{"formula": "ordered In0.5Ga0.5S", "sg": "P-3m1", "case": "sheet, 1-layer", "xc": "PBE+D3(BJ)", "hole effective mass m_h* harmonically averaged over directions [m₀]": 3.614}
{"formula": "AlGa2P2As", "sg": "P3m1", "xc": "HSE06@PBE", "computed minimum vertical band gap [eV]": 1.885}
{"formula": "Cu3In2AlO6", "sg": "C2/m", "xc": "DFT (PBEsol)", "cell volume per atom [Å³/atom]": 12}
{"formula": "In4GaAs2Sb3", "sg": "Cm", "case": "Mg substituting for In (site 3 of 4), 1 in 12", "xc": "PBE+D3", "computed electronic gap between occupied and empty levels [eV]": 0.000}